First-principles data

crystal & space group & functional & remark & top optical phonon [cm-1] \\
\hline
tetragonal MoCoNiCu & I-4m2, No. 119 & EAM (force field) & without LO-TO splitting & 278 \\
tetragonal NaLiCl2 & P4/mmm, No. 123 & PET-OMAD-S+D3(BJ) (machine-learned potential) & without LO-TO splitting & 271 \\
hexagonal InGaSe2 & P6_3mc, No. 186 & SevenNet-l3i5+D3(BJ) (machine-learned potential) & without LO-TO splitting & 258 \\
monoclinic Cs2HfS3 & P2_1/m, No. 11 & PBEsol & without LO-TO splitting & 350 \\
TiPBr & P3m1 & PET-OMat-S+D3(BJ) (machine-learned potential) & without LO-TO splitting & 378 \\
tetragonal Zr3CN2 & I4/mmm, No. 139 & PET-OMat-S (machine-learned potential) & without LO-TO splitting & 541 \\
Ru3Ni & Cmc21 & PBE & without LO-TO splitting & 257 \\
Al4C2Si & R-3m & PET-OMAD-S (machine-learned potential) & without LO-TO splitting & 833 \\
MgTiNi2Bi2 & R3m & PBE & without LO-TO splitting & 245 \\
Au4N3F3 & C2 & PET-MAD-S 1.6 (machine-learned potential) & without LO-TO splitting & 639 \\
orthorhombic Ti4NbN5 & Immm, No. 71 & PET-OMAD-S (machine-learned potential) & without LO-TO splitting & 601 \\
orthorhombic Cs3HF2 & Immm, No. 71 & PBEsol & without LO-TO splitting & 587 \\
orthorhombic Ni2AlSb & Pmm2, No. 25 & PET-OMat-S (machine-learned potential) & without LO-TO splitting & 312 \\
rhombohedral Y2CoAgBi2 & R3m, No. 160 & PBEsol & without LO-TO splitting & 190 \\
InCu3O2 & R-3m & PBE & without LO-TO splitting & 591 \\
monoclinic Ru2GeSi & P2_1, No. 4 & PBE & without LO-TO splitting & 416 \\
rhombohedral MgZnSe2 & R3m, No. 160 & PBEsol & without LO-TO splitting & 294 \\
orthorhombic Ni2GeSi & Pmc2_1, No. 26 & MACE-MPA-0 (machine-learned potential) & without LO-TO splitting & 342 \\
rhombohedral Al5PAs4 & R3m, No. 160 & PBE & without LO-TO splitting & 427 \\
orthorhombic NbWO4 & Cmmm, No. 65 & PBEsol & without LO-TO splitting & 694 \\
orthorhombic PtNiCu2 & Pmm2, No. 25 & MACE-MPA-0 (machine-learned potential) & without LO-TO splitting & 225 \\
orthorhombic PtNiAlAs & Pmn2_1, No. 31 & PET-OMat-S (machine-learned potential) & without LO-TO splitting & 311 \\
hexagonal RbPb2AsBr2 & P-6m2, No. 187 & MACE-MPA-0 (machine-learned potential) & without LO-TO splitting & 150 \\
hexagonal Cs2TiPCl & P-6m2, No. 187 & SevenNet-0 (machine-learned potential) & without LO-TO splitting & 254 \\
monoclinic InGa2Al2As5 & Cm, No. 8 & PET-MAD-S 1.6 (machine-learned potential) & without LO-TO splitting & 359 \\
InCu2Sb & P-6m2 & PET-OMat-S (machine-learned potential) & without LO-TO splitting & 222 \\
hexagonal HfZrN2 & P-6m2, No. 187 & PBEsol & without LO-TO splitting & 656 \\
orthorhombic CoNiB2 & Amm2, No. 38 & PET-OMat-S (machine-learned potential) & without LO-TO splitting & 724 \\
monoclinic In2GaAl2P5 & Cm, No. 8 & PBE & without LO-TO splitting & 416 \\
tetragonal Li2MnCoAs2 & P-4m2, No. 115 & PET-OMat-S (machine-learned potential) & without LO-TO splitting & 335 \\
trigonal InGaNSb & P3m1, No. 156 & PBEsol & without LO-TO splitting & 534 \\
rhombohedral Ag2Al5 & R-3m, No. 166 & EAM (force field) & without LO-TO splitting & 296 \\